Within r²SCAN, FeCoNi2 (P4/mmm) is found to have a net spin moment of 1.48 Bohr magnetons per atom.

calcium zinc vanadium oxide (CaZn$_3$V$_2$O$_8$) (#166) was studied in GGA-PBEsol, where its net spin moment equals 0.14 Bohr magnetons per atom.

the Ta-Mn-Ru compound TaMnRu$_2$ (#123) was studied in GAM, where its net spin moment equals 1.00 Bohr magnetons per atom.

copper gold fluoride (Cu$_3$AuF$_8$) (#12) was studied in r2SCAN+D3(BJ) (remark: not the ground state), where its net spin moment equals 0.17 Bohr magnetons per atom.